DFT results

Formula & Symmetry & Method & Remark & Heat of formation [eV/atom] \\
\hline
InAlPSb & P3m1 & r²SCAN & - & -0.35 \\
PbSi2CGe2 & Imm2 & r²SCAN & doubtful: it includes the strain energy of another functional's geometry & 0.44 \\
HfMo3N4 & Cmmm & SevenNet-0 (machine-learned potential) & doubtful: it relaxed to a cell whose proportions differ from the given one's by over 8% & -0.63 \\
InNbO4 & P-4m2 & GGA-PBEsol & - & -2.25 \\
HfZr3AlN3 & No. 187 & r²SCAN & - & -1.63 \\
CuInNF & No. 156 & r²SCAN & - & -0.62 \\
ordered Mg0.5Zn0.5Se & No. 8 & GGA-PBE & doubtful: it includes the strain energy of another functional's geometry & -0.97 \\
ordered CdSe0.2Te0.8 & No. 160 & PET-OMAD-S (machine-learned potential) & - & -0.41 \\
NaLiCl2 & P4/mmm & GGA-PBEsol & - & -1.83 \\
Sr2ZrRuO6 & P4/mmm & LDA & doubtful: it includes the strain energy of another functional's geometry & -2.98 \\
MgGaAlO4 & No. 74 & LDA & doubtful: it includes the strain energy of another functional's geometry & -2.89 \\
TaReSe4 & P-6m2 & GGA-PBE & doubtful: it includes the strain energy of another functional's geometry & -0.45 \\